First-principles data

GeSe₆Sn₅ (space group C2/m, #12), (010) slab, 6.2 Å slab by WC (remark: doubtful: it includes the strain energy of another functional's geometry) => surface energy 0.62 J/m2
SrOsO₃ (strontium osmium oxide) (space group C2/m, #12), (001) slab, 12.3 Å slab by MACE-MPA-0 (machine-learned potential) => surface energy 1.10 J/m2
WNi₃Zn₂ intermetallic (space group P4/mmm, #123), (110) slab, 11.3 Å slab by DFT-PBEsol => surface energy 2.38 J/m2
MnAu₈Cu₂ intermetallic (space group C2/m, #12), (001) slab, 12.1 Å slab by DFT-HSE06 (remark: doubtful: it includes the strain energy of another functional's geometry) => surface energy 1.04 J/m2
Nb2CN (space group P-6m2), (11-20) surface, 7.5 Å film by DFT-r2SCAN => surface energy 3.08 J/m2
α-Ga2O3 (space group R-3c), (0001) surface, 9.0 Å film by PBEsol+D3 (remark: doubtful: it includes the strain energy of another functional's geometry) => surface energy 1.73 J/m2
La₃Pt₃Ge (lanthanum platinum germanide) (space group P1̄, #2), (010) slab, 10.9 Å slab by DFT-HSE06 (remark: doubtful: it includes the strain energy of another functional's geometry) => surface energy 0.76 J/m2
AuC₂Cr₄Ge (space group P6̄m2, #187), (112̄0) slab, 4.3 Å slab by MACE-MPA-0 (machine-learned potential) => surface energy 1.98 J/m2
YMn₂Si₂ (yttrium manganese silicide) (space group I4/mmm, #139), (100) slab, 7.7 Å slab by DFT-PBEsol => surface energy 2.30 J/m2
PdF₃ (palladium fluoride) (space group P321, #150), (101̄0) slab, 10.9 Å slab by DFT (LDA) (remark: doubtful: it includes the strain energy of another functional's geometry) => surface energy 0.42 J/m2
NbMo₂Al₈ intermetallic (space group C2/m, #12), (100) slab, 13.6 Å slab by SevenNet-0 (machine-learned potential) => surface energy 1.49 J/m2
ordered AlP₀.₄Sb₀.₆ (space group I4̄m2, #119), (100) slab, 6.2 Å slab by DFT-r2SCAN => surface energy 0.76 J/m2
HfTiAuCu intermetallic (space group P4mm, #99), (110) slab, 6.9 Å slab by DFT-r2SCAN => surface energy 1.80 J/m2
ScCoPdAl (space group F-43m), (110) surface, 6.5 Å film by DFT-r2SCAN (remark: doubtful: it includes the strain energy of another functional's geometry) => surface energy 1.70 J/m2
Y₃Sc₂ intermetallic (space group C2/c, #15), (001) slab, 12.4 Å slab by DFT-PBEsol => surface energy 1.30 J/m2
Mn₈N (manganese nitride) (space group Fm3̄m, #225), (111) slab, 16.5 Å slab by PET-OMat-S (machine-learned potential) => surface energy 2.59 J/m2